crystal & space group & system & functional & remark & result \\
\hline
triclinic WV₄O₉ & P1̄ & - & r²SCAN+U & - & K0 114 GPa \\
rhombohedral InZn₃Cu₃ & R3̄m & - & r²SCAN & - & theoretical bandgap energy 0.00 eV \\
Ti3O5 & P21/c & - & r²SCAN+U & - & maximum local magnetic moment 0.65 Bohr magnetons; magnetic polarization J 0.13 T; lowest energy among non-FM spin configurations, referenced to FM -30 meV per magnetic atom \\
Na7VO6 & P213 & (100) surface & r²SCAN & perhaps lowered by a distortion & surface energy per unit area 0.55 J/m2 \\
tetragonal Fe₈V₂ZrSc₄ & I4₁/a & - & r²SCAN & - & K0 108 GPa \\
Fe2AuAs & Cm & - & r²SCAN+rVV10 & the magnetic order is undecided & maximum local magnetic moment 3.08 Bohr magnetons; magnetic polarization J 0.87 T; abs((N_↑ − N_↓)/(N_↑ + N_↓)) at EF 30 %; lowest energy among non-FM spin configurations, referenced to FM 0.0 meV per magnetic atom \\
Al5B3C6 & Cm & (33-1) surface & r²SCAN & - & surface energy per unit area 1.53 J/m2 \\
tetragonal InMo₂Ti & P4/nmm & - & r²SCAN & - & mass density 8.64 g/cm³; energy relative to competing phases 117 meV atom⁻¹; cohesive energy of the solid 4.65 eV per atom; DOS at the Fermi level 0.76 per eV per atom \\
orthorhombic Be₂Mn₂HfSc & Imm2 & spin-unpolarized & r²SCAN & - & mass density 7.42 g/cm³; cohesive energy of the solid 4.07 eV per atom; DOS at the Fermi level 0.761 per eV per atom \\
rhombohedral GaTi₆C & R3̄ & - & r²SCAN & - & formation energy from the elements -0.38 eV per atom \\
ScTh2N3Se & R3m & - & r²SCAN & - & formation energy from the elements -1.89 eV per atom \\
NiAs-type MnSb (112̄0) surface & - & - & r²SCAN & - & surface energy per unit area 0.92 J/m2 \\